{"compound": "(0 0 1)-oriented CrB-type MnB surface", "system": "t_film = 8.8 Å", "method": "LDA", "calculated band-gap energy [eV]": 0.0, "experiment": "bulk MnB (Pnma): band gap = 0 eV (a metal, no gap)"}
{"compound": "two-layer pseudowollastonite (CaSiO₃)", "system": "Sc substitutional on Ca (site 1 of 2), 1 of 6 replaced", "method": "r²SCAN", "total magnetization of the cell [μB]": 1, "largest local magnetic moment (spin contribution) [μB]": 0.574}
{"compound": "Zr₂PtS₆", "space_group": "P-3m1", "system": "neutral Pt antisite on the Zr site, vs. pure elements, 36 atoms/cell", "method": "r²SCAN+rVV10", "formation energy E_f [eV]": 5.1}
{"compound": "(0 1 0)-oriented InAl₂N₃ surface", "space_group": "Cc", "system": "t_film = 9.7 Å", "method": "LDA", "EA [eV]": 4.1}
{"compound": "SrFeO₆I", "space_group": "P312", "method": "HSE06", "remark": "not the ground state", "calculated band-gap energy [eV]": 3.1}
{"compound": "MgSc₂TaN₄", "space_group": "P2/m", "system": "neutral Sc vacancy (site 2 of 2), supercell of 32 atoms", "method": "optB86b-vdW", "mean density of states in a window of roughly ±0.4 eV centred on E_F [states/eV per atom]": 0.058}
{"compound": "Nb2WMoSe8", "space_group": "P3m1", "system": "V substituting for Nb (site 1 of 2), 1 in 8", "method": "r²SCAN", "mean density of states in a window of roughly ±0.4 eV centred on E_F [states/eV per atom]": 0.208, "spin polarization around the Fermi energy [%]": -16.93, "total magnetization of the cell [μB]": 5.593, "largest local magnetic moment (spin contribution) [μB]": 1.523}
{"compound": "MoIr₆Ga", "space_group": "P4/mmm", "method": "r²SCAN", "mean density of states in a window of roughly ±0.4 eV centred on E_F [states/eV per atom]": 0.586, "isotropic shear modulus μ (Hill approximation) [GPa]": 175.2, "isotropic Young's modulus in the Voigt–Reuss–Hill (VRH) scheme [GPa]": 446.1, "second-order elastic constant C11 [GPa]": 596.8, "second-order elastic constant C12 [GPa]": 143.0, "second-order elastic constant C13 [GPa]": 235.4}
{"compound": "CdS", "space_group": "Pmmn", "system": "As substitutional on S (site 1 of 2), 1 of 12 replaced", "method": "r²SCAN", "remark": "doubtful: the moment doesn't fit the electron count, so bands are partly filled on this k-mesh", "total magnetization of the cell [μB]": 0.778, "largest local magnetic moment (spin contribution) [μB]": 0.242}
{"compound": "Nb₄ZnSnC₂", "space_group": "P-6m2", "system": "neutral Sn antisite on the Nb site (site 1 of 2), vs. pure elements, 32 atoms/cell", "method": "optPBE-vdW", "remark": "doubtful: it includes the strain energy of another functional's geometry", "formation energy E_f [eV]": 4.6}
{"compound": "WAl5", "space_group": "P6322", "system": "Mn substituting for W, 1 in 6", "method": "TM", "mean density of states in a window of roughly ±0.4 eV centred on E_F [states/eV per atom]": 0.221}
{"compound": "(11-20)-oriented SrSn₂As₂ surface", "space_group": "R-3m", "system": "t_film = 6.3 Å", "method": "r²SCAN", "EA [eV]": 3.1}